DFT results

According to PET-OMat-S (machine-learned potential), BaSnPCl (R3m) (remark: without LO-TO splitting) has a highest zone-center phonon of 242 cm-1.
At the PBE+D3(BJ) level, ReSTe (R3m) shows a density of 9.528 g/cm³, a mean distance to the nearest neighbour of 2.501 Å, a lattice constant a of 3.230 Å, a lattice constant c of 20.02 Å and a mean distance from the Re site to its 6 nearest neighbours of 2.574 Å.